First-principles data

Within CCSD(T)//ωB97X-D3(BJ), the removal of one oxygen atom from an isolated HNO3 molecule to leave HONO (parent molecule: nitric acid) (remark: not checked against measurements) is found to have an energy required to break the bond at T = 0 K of 3.04 eV.
Within CCSD(T)//ωB97X-D3(BJ), the unimolecular gas-phase decomposition of SiH2(AsH3) to SiH2 + AsH3 (remark: not checked against measurements) is found to have an energy required to break the bond at T = 0 K of 0.73 eV.
the gas-phase dissociation SiCl3(dmae) → SiCl2(dmae) + Cl (dmae: 2-dimethylaminoethoxo) was studied in ωB97M-V//ωB97X-D3(BJ) (remark: not checked against measurements), where its energy required to break the bond at T = 0 K equals 4.61 eV.
the gas-phase dissociation BMe2(NHMe) → BMe(NHMe) + CH3 was studied in ωB97M-V//ωB97X-D3(BJ) (remark: not checked against measurements), where its energy required to break the bond at T = 0 K equals 4.46 eV.
Within CCSD(T)//ωB97X-D3(BJ), the gas-phase dissociation CF3NO → CF2NO + F (parent molecule: trifluoronitrosomethane) (remark: not checked against measurements) is found to have an energy required to break the bond at T = 0 K of 4.42 eV.
Within B2GP-PLYP-D3(BJ)//ωB97X-D3(BJ), the gas-phase dissociation IrCp(NH3) → Ir(NH3) + Cp (remark: not checked against measurements; spin-contaminated) is found to have an energy required to break the bond at T = 0 K of 3.73 eV.
the gas-phase dissociation ZrCl3(dmp) → ZrCl3 + dmp (dmp: 3-dimethylaminopropyl) was studied in ωB97M-V//ωB97X-D3(BJ) (remark: not checked against measurements), where its energy required to break the bond at T = 0 K equals 3.77 eV.
the gas-phase dissociation GeH3(tBu) → GeH3 + tBu was studied in r2SCAN-D4//ωB97X-D3(BJ) (remark: not checked against measurements), where its energy required to break the bond at T = 0 K equals 2.63 eV.